DFT results

r2SCAN meta-GGA run on Ti8C5 [R-3m], neutral C vacancy (site 3 of 3), 26-atom cell, Ti-rich finished: formation energy E_f = 0.02 eV
DFT-LDA run on bridgmanite (MgSiO3) [Pnma], neutral O vacancy (next to 2 Si), 40-atom cell, from the pure elements (remark: doubtful) finished: formation energy E_f = 7.11 eV
r2SCAN meta-GGA run on rhombohedral boron subphosphide [R-3m, #166], neutral boron vacancy (VB) (next to 6 B), phosphorus-rich, 28 atoms/cell finished: formation energy E_f = 4.73 eV
PET-OMAD-S+D3(BJ) (machine-learned potential) run on rhombohedral HgTe2Zn [R3m, #160], neutral zinc vacancy (VZn), 28-atom supercell, referenced to the pure elements finished: formation energy E_f = 1.58 eV
GGA-PBEsol run on Pd6AlBBi [P-6], neutral Pd vacancy (8-fold site), 27-atom cell, from the pure elements finished: formation energy E_f = 0.97 eV
PET-MAD-S 1.6 (machine-learned potential) run on niobium disulfide, neutral niobium vacancy (VNb) in a sheet, niobium-rich, 36 atoms/cell finished: formation energy E_f = 4.26 eV
revTPSS run on GaAl3P2Sb2 [P-4m2], neutral Ga vacancy, 32-atom cell, from the pure elements (remark: doubtful: it includes the strain energy of another functional's geometry) finished: formation energy E_f = 1.82 eV
DFT-LDA run on trigonal AlAsGa3N3 [P3m1, #156], neutral gallium vacancy (VGa) (next to 3 N), 32-atom supercell, referenced to the pure elements (remark: doubtful: it includes the strain energy of another functional's geometry) finished: formation energy E_f = 0.33 eV
r2SCAN meta-GGA run on trigonal C5GeSi5Sn [P3m1, #156], neutral silicon vacancy (VSi) (site 4 of 5), 36-atom supercell, referenced to the pure elements (remark: doubtful: it includes the strain energy of another functional's geometry) finished: formation energy E_f = 6.53 eV
GGA-PBEsol run on alpha-Al2O3 [R-3c], neutral O interstitial, 40-atom cell, O-rich finished: formation energy E_f = 3.58 eV
PET-OMat-S (machine-learned potential) run on In3P2As [Cm], neutral In vacancy (next to 2 As and 2 P), 30-atom cell, from the pure elements finished: formation energy E_f = 3.54 eV
MACE-MPA-0 (machine-learned potential) run on TiSn2S3Se3 [P3m1], neutral O interstitial, 36-atom cell, from the pure elements (remark: doubtful: it includes the strain energy of another functional's geometry) finished: formation energy E_f = -0.25 eV
GGA-PBEsol run on zinc-blende indium arsenide [F-43m, #216], neutral arsenic vacancy (VAs), indium-rich, 32 atoms/cell finished: formation energy E_f = 2.20 eV
GGA-PBEsol run on 2H-GaCuO2 [P63/mmc], neutral H interstitial, 32-atom cell, from the pure elements (remark: doubtful: it includes the strain energy of another functional's geometry) finished: formation energy E_f = 0.59 eV
MACE-MPA-0 (machine-learned potential) run on trigonal Al2NP [P3m1, #156], neutral aluminum vacancy (VAl) (3-fold site), 36-atom supercell, referenced to the pure elements finished: formation energy E_f = 2.61 eV
r²SCAN+D4 run on triclinic BiS3Sb3Te3 [P1, #1], neutral antimony interstitial (Sb_i), 30-atom supercell, referenced to the pure elements (remark: doubtful: it includes the strain energy of another functional's geometry) finished: formation energy E_f = 2.53 eV
GGA-PBEsol run on cubic AgInLi2 [F-43m, #216], neutral silver-on-lithium antisite (AgLi) (next to 4 Ag and 4 Li), 32-atom supercell, referenced to the pure elements finished: formation energy E_f = 0.40 eV
GGA-PBEsol run on tetragonal N2SeTh2 [I4/mmm, #139], neutral thorium vacancy (VTh), 25-atom supercell, referenced to the pure elements finished: formation energy E_f = 12.06 eV
vdW-DF-cx run on Li3Ag [Fm-3m], neutral Ag vacancy, 32-atom cell, Ag-rich finished: formation energy E_f = 0.81 eV
PBE+D3(BJ) run on NbTiS4 [P-6m2], neutral Ti-on-Nb antisite, 24-atom cell, from the pure elements finished: formation energy E_f = -0.12 eV
DFT-LDA run on hexagonal GaInSSe [P-6m2, #187], neutral selenium vacancy (VSe), 32-atom supercell, referenced to the pure elements (remark: doubtful: it includes the strain energy of another functional's geometry) finished: formation energy E_f = 1.89 eV
PBE+D3(BJ) run on tetragonal AlCu2GaSe4 [I-4, #82], neutral selenium vacancy (VSe), 32-atom supercell, referenced to the pure elements (remark: doubtful: it includes the strain energy of another functional's geometry) finished: formation energy E_f = 2.90 eV
AM05 run on orthorhombic B2NbTi [Amm2, #38], neutral boron vacancy (VB) (site 2 of 2), 28-atom supercell, referenced to the pure elements (remark: doubtful: it includes the strain energy of another functional's geometry) finished: formation energy E_f = 3.66 eV
MACE-MPA-0+D3(BJ) (machine-learned potential) run on tetragonal AgAl2CuSe4 [I-4, #82], neutral copper vacancy (VCu), 32-atom supercell, referenced to the pure elements finished: formation energy E_f = -0.07 eV
GGA-PBE run on rhombohedral CGeSiSn [R3m, #160], neutral germanium interstitial (Ge_i), 28-atom supercell, referenced to the pure elements (remark: doubtful: it includes the strain energy of another functional's geometry) finished: formation energy E_f = 4.29 eV
GGA-PBE run on monoclinic AlN3ScY [C2/m, #12], neutral scandium vacancy (VSc) (site 1 of 2), 36-atom supercell, referenced to the pure elements finished: formation energy E_f = 7.77 eV
DFT-LDA run on argutite (germania), neutral oxygen vacancy (VO), oxygen-rich, 24 atoms/cell (remark: doubtful: it includes the strain energy of another functional's geometry) finished: formation energy E_f = 5.18 eV
GGA-PBEsol run on trigonal C2GeSi [P3m1, #156], neutral carbon vacancy (VC) (next to 4 Ge), 32-atom supercell at -1% equibiaxial strain parallel to (0001), pure elements as reservoirs finished: formation energy E_f = 1.77 eV
AM05 run on rutile-type rhodium dioxide, neutral rhodium vacancy (VRh), oxygen-rich, 24 atoms/cell (remark: doubtful: it includes the strain energy of another functional's geometry) finished: formation energy E_f = 2.37 eV
GGA-PBE run on CoO2Pd delafossite, neutral cobalt vacancy (VCo), 28-atom supercell, referenced to the pure elements finished: formation energy E_f = 2.94 eV
PET-OMAD-S (machine-learned potential) run on orthorhombic CaSi2Zn2 [Imm2, #44], neutral silicon interstitial (Si_i), 25-atom supercell, referenced to the pure elements finished: formation energy E_f = 2.25 eV
GGA-PBE run on hexagonal LiNa2O4Sb [P-6m2, #187], neutral lithium-on-sodium antisite (LiNa), 32-atom supercell, -1% in-plane biaxial strain, (0001)-oriented in the ordered crystal's frame, pure-element reservoirs (remark: doubtful: it includes the strain energy of another functional's geometry) finished: formation energy E_f = -0.34 eV